ordered In0.375Ga0.625N (Pm), (001) biaxial strain, ε = +0.5% by PBEsol -> unit-cell parameter a 5.405 Å, unit-cell parameter b 6.646 Å, c 5.731 Å, density 6.494 g cm⁻³, average nearest-neighbour interatomic distance 1.984 Å, minimum first-shell coordination distance d_min of In 2.112 Å
ordered ZnS0.6Se0.2Te0.2 (Imm2), (001) biaxial strain, ε = -0.5% by r2SCAN -> unit-cell parameter a 3.947 Å, unit-cell parameter b 3.949 Å, c 27.88 Å, density 4.812 g cm⁻³, average nearest-neighbour interatomic distance 2.397 Å, minimum first-shell coordination distance d_min of S 2.355 Å
CaPbTi2O6 (P4mm), +1.2% uniaxial strain along [110] by PBEsol -> unit-cell parameter a 3.873 Å, c 8.030 Å, density 6.053 g cm⁻³, average nearest-neighbour interatomic distance 2.001 Å, minimum first-shell coordination distance d_min of Pb 2.565 Å, d_max from Pb to its first coordination shell 2.779 Å
wurtzite GaN by PBE -> unit-cell parameter a 3.217 Å, c 5.242 Å, density 5.918 g cm⁻³, average nearest-neighbour interatomic distance 1.967 Å, minimum first-shell coordination distance d_min of Ga 1.967 Å, d_max from Ga to its first coordination shell 1.975 Å [experiment: a = 3.189, c = 5.186 Å (300 K), density 6.1 g/cm³ (298 K)]